First-principles data

Crystal	Case	Functional	Remark	¹⁷O QCC (C_Q) [MHz]
a-InGaZnO4 obtained at a quenching rate of 3 K ps⁻¹	O atom (bonded to 2 In and 1 Ga at 1.83 to 2.14 Å), defect-free, quenched sample 2	LAK on r2SCAN geometries	such values missed their lab check; a learned potential made the glass	5.23